We ran DFT-r2SCAN on SrPdSn3 (I4mm) and found that its ΔHf is -0.59 eV/atom.
We ran DFT-r2SCAN on Li2ErSbS4 (P2/m) and found that its ΔHf is -1.43 eV/atom.
We ran r2SCAN+rVV10 on Sr4RhBr5 (C2/m) and found that its ΔHf is -1.81 eV/atom.
When Al(C4O4)(OH)·3H2O (P-1) is calculated with r2SCAN+rVV10, the ΔHf is -1.17 eV/atom.
We ran DFT-r2SCAN on LaNi4Al6 (P-6m2) and found that its ΔHf is -0.59 eV/atom.
When FeNiB2 (Amm2) is calculated with DFT-r2SCAN, the ΔHf is -0.26 eV/atom.
We ran DFT-r2SCAN on LaY2In6 (P6/mmm) and found that its ΔHf is -0.57 eV/atom.
We ran r2SCAN+rVV10 on Zr2AsSe6 (C2/m) and found that its ΔHf is -1.00 eV/atom.
We ran DFT-r2SCAN on BaBi2F11 (Ibam) and found that its ΔHf is -2.53 eV/atom.
When YMnFe4 (F-43m) is calculated with DFT-r2SCAN, the ΔHf is 0.08 eV/atom.
We ran r2SCAN+rVV10 on Cs3Tm3NpS8 (R-3m) and found that its ΔHf is -2.12 eV/atom.
We ran DFT-r2SCAN on Mg3Pd12Sn (P4/mmm) and found that its ΔHf is -0.47 eV/atom.
When YPuO5 (C2/c) is calculated with r2SCAN+U, the ΔHf is -2.87 eV/atom.
We ran DFT-r2SCAN on TaNi6Ga (P-6m2) and found that its ΔHf is -0.26 eV/atom.
We ran r2SCAN+rVV10 on Ba2Sn2As2P (C2/m) and found that its ΔHf is -0.80 eV/atom.
We ran DFT-r2SCAN on HfPt9Al2 (P4/mmm) and found that its ΔHf is -0.88 eV/atom.
We ran DFT-r2SCAN on NaDyS2 (R-3m) and found that its ΔHf is -2.15 eV/atom.
We ran DFT-r2SCAN on Tl2CuPdCl6 (I4/mmm) and found that its ΔHf is -0.91 eV/atom.
We ran DFT-r2SCAN on MgAl2O4 (R3m) and found that its ΔHf is -3.24 eV/atom. As measured, MgAl2O4 (spinel, Fd-3m) has a formation enthalpy of -2299.9 kJ/mol, or -3.4053 eV/atom.
When SbO(PO4) (C2/c) is calculated with DFT-r2SCAN, the ΔHf is -1.94 eV/atom.
We ran r2SCAN+rVV10 on C9H14N3O10S3Sm (P-1) and found that its ΔHf is -0.80 eV/atom.
When MgCo2Ge2 (I4/mmm) is calculated with DFT-r2SCAN, the ΔHf is -0.09 eV/atom.
We ran DFT-r2SCAN on AgSn (P63/mmc) and found that its ΔHf is 0.10 eV/atom.
We ran DFT-r2SCAN on Mg3AsN (R-3c) and found that its ΔHf is -0.89 eV/atom.
When RbNaTcBr6 (P-31c) is calculated with r2SCAN+rVV10, the ΔHf is -1.15 eV/atom.
When In2Sn7 (P-31m) is calculated with DFT-r2SCAN, the ΔHf is 0.18 eV/atom.
When MgPt5Ga (P4/mmm) is calculated with DFT-r2SCAN, the ΔHf is -0.53 eV/atom.
We ran DFT-r2SCAN on Mg4PdAg (P4/mmm) and found that its ΔHf is -0.33 eV/atom.
When LaFeO2(O2) (P-1) is calculated with r2SCAN+U, the ΔHf is -2.14 eV/atom.
We ran DFT-r2SCAN on Hf6NbAl5 (Cmmm) and found that its ΔHf is -0.33 eV/atom.
We ran DFT-r2SCAN on Hf2FeZn (P4/mmm) and found that its ΔHf is -0.17 eV/atom.
We ran DFT-r2SCAN on ordered Hf0.75Zr0.25Pt3 (P4/mmm) and found that its ΔHf is -1.14 eV/atom.